Computed values

DFT-r2SCAN gives monoclinic Hg3S2Te(010) surface in Cc, no. 9 (6.5 Å thin film) an average nearest-neighbor distance ⟨dNN⟩ of 2.565 Å, a slab thickness d between the centres of the outermost atoms of 5.140 Å and a minimum distance between any two atoms of 2.507 Å.
optPBE-vdW predicts that a tungsten dopant on a gold site in L10 CuAu (site fraction 1/16) has a DOS within ~0.4 eV of EF of 0.371 states/eV per atom.
DFT-PBEsol gives the (11-20) surface of trigonal Li2PbF6 (lithium hexafluoroplumbate(IV)) in P-31m, no. 162 (7.6 Å thin film) a VBM depth below vacuum of 7.83 eV.
DFT (LDA) gives a lead dopant on a vanadium site in ilmenite-type VCuO3 in R-3, no. 148 (site fraction 1/8) (remark: doubtful: it includes the strain energy of another functional's geometry) a substitution energy of 6.94 eV.
DFT-HSE06 predicts that a cobalt dopant on an iridium site (5-fold site) in orthorhombic lanthanum iridium tin germanide LaIr2SnGe in Cmme, no. 67 (site fraction 1/12) has a DOS within ~0.4 eV of EF of 0.455 states/eV per atom.
DFT-PBEsol predicts that a neutral Ni-on-As antisite in CoNiAs in Pnma (24-atom cell) has an average outward relaxation of the first-neighbor shell around the defect of 0.006 Å and a maximum change in position of a host atom of 0.113 Å.
DFT-r2SCAN gives orthorhombic tantalum niobium tungsten silicide TaNb2W2Si10 in Fmmm, no. 69 an a-axis lattice constant of 4.597 Å, a cell parameter along the b axis of 8.014 Å, a lattice parameter c of 22.96 Å, a crystal density of 7.972 g/cc, an average nearest-neighbor distance ⟨dNN⟩ of 2.641 Å and a minimum distance between any two atoms of 2.623 Å.
r2SCAN+D3(BJ)-ATM+SOC predicts that monoclinic Sc5AsSe5 in C2/m, no. 12 (remark: doubtful: it includes the strain energy of another functional's geometry) has an E_f of -1.94 eV/atom.
DFT-PBEsol gives a neutral zirconium antisite on the iron site in tetragonal Zr-Ti-Fe compound ZrTi3Fe4 in P4/mmm, no. 123 (32-site supercell, all Δμ = 0 relative to the elemental phases) a ΔEf of 2.86 eV.
MACE-MPA-0 (machine-learned potential) gives tetragonal Ca-Ir-Sn compound CaIrSn in P4/nmm, no. 129 an atomic volume of 23.7 Å^3/atom.
DFT-PBEsol predicts that trigonal cobalt gallium germanide Co2GaGe2(0001) surface in P-3m1, no. 164 (9.4 Å thin film) has a DOS within ~0.2 eV of EF of 0.550 states/eV per atom.
MS-PBEl gives a (10-10) thin film of V-W compound V2W (approximately 11 Å thick, {211} in cubic notation) a WF of 3.79 eV.